DFT results

r²SCAN+rVV10 gives Ba5Sb5As2 [C2/m] a mean Bader basin volume (Ba) of 29.5 Å³, a mean Bader basin volume (Sb) of 43.2 Å³ and a mean Bader basin volume (As) of 29.9 Å³.
DFT (r2SCAN) predicts that La3Au4Si4 [Immm] has a mean Bader basin volume (La) of 21.2 Å³, a mean Bader basin volume (Au) of 23.1 Å³ and a mean Bader basin volume (Si) of 19.4 Å³.